Calculated properties

RPBE//r²SCAN+rVV10 run on clean Si(001)-(2×1) under +1.5% biaxial strain, reaction Te (adatom) + Si (top layer) → Te (top layer) + Si (adatom) (incorporation of an adatom), A = 2.44 nm² per surface cell (remark: not checked against measurements; includes a change in the dimers' buckling and spins) finished: incorporation energy (negative if favourable) = 0.64 eV
rev-vdW-DF2 with HSE06 band edges run on YAG (Y3Al5O12) (Ia-3d), interstitial Cl, with the pure elements as reservoirs (remark: a lower state may be missing; the guest may have taken a host atom's site; not checked against measurements) finished: formation energy with Fermi level in mid gap = 5.12 eV, most stable charge with Fermi level in mid gap = -1 e
r²SCAN+rVV10 run on lone hafnium (Hf) atom on free-standing monolayer h-BN with a six-atom vacancy cluster forming one ring (remark: not checked against measurements; the atom falls into the opening, which then holds it; leaving the opening costs more) finished: barrier to pass through the sheet from where it lands = 0.00 eV
PBEsol (partly with r²SCAN force constants) + T-matrix and Boltzmann transport run on wurtzite ZnO (P63mc), Ta on Zn's site, charge +3, no free-carrier scattering, 1e20 defects/cm³ (remark: the same calculation in r2SCAN missed its lab check on dopants that give free carriers) finished: mean phonon-defect scattering rate from the mass change alone (1.5 THz) = 8.0 ns⁻¹, mean phonon-defect scattering rate from the mass change alone (2 THz) = 68 ns⁻¹, mean phonon-defect scattering rate from the mass change alone (3 THz) = 27 ns⁻¹, mean phonon-defect scattering rate from the mass change alone (4 THz) = 22 ns⁻¹
optB86b-vdW on r²SCAN geometries run on WSi2 (tungsten disilicide) (I4/mmm, #139), neutral silicon vacancy, chemical-potential range limited by precipitation of the pure elements or by vacancies forming spontaneously, without other compounds as competing phases (remark: not checked against measurements; may not be converged with the cell's size) finished: formation energy (W-rich) = 1.48 eV, formation energy (Si-rich) = 1.94 eV
B3LYP-D4/C-PCM with no outer waters run on [Sn(HO2)2(OH)4]²⁻ in aqueous solution, octahedral, singlet, ligand bound by 2 O, protonated at O ×2; ligand, in any protonation state: peroxide finished: O-H bond length of the most positive H = 0.970 Å, zero-point energy = 221.8 kJ/mol, coordination number of Sn = 6
a collision-limit estimate on PBE0-D3(BJ) run on the gas-phase reaction SnMe3(NSi2H6) → SnMe3 + NSi2H6, NSi2H6: disilylamido (remark: not checked against measurements) finished: log10 of an upper bound on the high-pressure rate constant in s⁻¹ (200 °C) = -19.6, log10 of an upper bound on the high-pressure rate constant in s⁻¹ (300 °C) = -12.8, log10 of an upper bound on the high-pressure rate constant in s⁻¹ (400 °C) = -8.0
DFT-r2SCAN run on zinc-blende SiGe (F-43m), interstitial Fe, an ordered alloy, in its lowest form at each charge (remark: not checked against measurements) finished: relaxation volume (charge +1, Fermi level at the valence band top) = 6.1 Å³, relaxation volume (charge +1, Fermi level at the conduction band bottom) = 3.3 Å³, slope of the formation energy with tensile biaxial strain in the (001) plane (charge +1, Fermi level at the valence band top) = -42 meV/%, slope of the formation energy with tensile strain under uniaxial stress along [110] (charge +1, Fermi level at the valence band top, minimum over orientations) = -22 meV/%, slope of the formation energy with tensile strain under uniaxial stress along [110] (charge +1, Fermi level at the valence band top, maximum over orientations) = -18 meV/%